First-principles data

Formula & Symmetry & Functional & Result & lab value \\
\hline
orthorhombic Be2B2O5 & #36 & r²SCAN & density 3.09 g/cm³; cohesive energy 6.49 eV/atom & - \\
cubic YPtBi intermetallic & #216 & GGA-PBE & density 10.66 g/cm³; energy above competing phases -160 meV/atom; cohesive energy 5.13 eV/atom; states at Fermi level 0.03 per eV per atom & - \\
tetragonal cesium nickel palladium chloride Cs2NiPdCl6 & #123 & r²SCAN+U+rVV10 & density 4.38 g/cm³ & - \\
tetragonal Nb5B2P & #127 & r²SCAN & density 7.48 g/cm³; energy above competing phases 311 meV/atom; cohesive energy 6.53 eV/atom; states at Fermi level 0.57 per eV per atom & - \\
monoclinic silver cobalt chromium sulfide AgCo2CrS4 & #12 & r²SCAN & density 4.45 g/cm³; energy above competing phases 45 meV/atom; cohesive energy 4.06 eV/atom & - \\
tetragonal sodium platinum hydride Na2PtH4 & #139 & r²SCAN & density 4.50 g/cm³; energy above competing phases -33 meV/atom & - \\
rhombohedral barium iron chromium oxide Ba3Fe4CrO12 & #146 & r²SCAN+U & density 4.55 g/cm³; energy above competing phases 18 meV/atom & - \\
trigonal potassium lutetium molybdenum oxide KLuMo2O8 & #164 & r²SCAN & density 4.04 g/cm³; energy above competing phases 21 meV/atom; cohesive energy 5.86 eV/atom & - \\
monoclinic Rb2Na3(N3)5 & #12 & r²SCAN & density 2.21 g/cm³; cohesive energy 3.96 eV/atom & - \\
CeAsSe & P4/nmm & r²SCAN & density 6.75 g/cm³; energy above competing phases 15 meV/atom; cohesive energy 4.82 eV/atom; states at Fermi level 0.75 per eV per atom & - \\
TlAlF4 & I4/mcm & r²SCAN+rVV10 & density 6.33 g/cm³; energy above competing phases -25 meV/atom; cohesive energy 4.90 eV/atom & TlAlF4 (tetragonal, P4/mmm): density = 6.09 g/cm³ \\
hexagonal CaNi2Zn3 intermetallic & #191 & r²SCAN & density 6.36 g/cm³; energy above competing phases -50 meV/atom; cohesive energy 2.94 eV/atom; states at Fermi level 0.50 per eV per atom & - \\
rhombohedral rubidium uranium sulfide RbUS2 & #166 & GGA-PBE & density 5.77 g/cm³; energy above competing phases 10 meV/atom; cohesive energy 4.67 eV/atom; states at Fermi level 1.01 per eV per atom & - \\
orthorhombic bismuth antimonide Bi3Sb & #62 & r²SCAN+D4 & density 9.06 g/cm³; energy above competing phases 33 meV/atom; states at Fermi level 0.10 per eV per atom & - \\
orthorhombic NaSiBO4 & #29 & r²SCAN & density 2.81 g/cm³; energy above competing phases 7 meV/atom; cohesive energy 6.05 eV/atom & - \\
orthorhombic lithium iridium boride LiIrB & #70 & GGA-PBE & density 9.35 g/cm³; energy above competing phases -143 meV/atom; cohesive energy 5.58 eV/atom; states at Fermi level 0.10 per eV per atom & - \\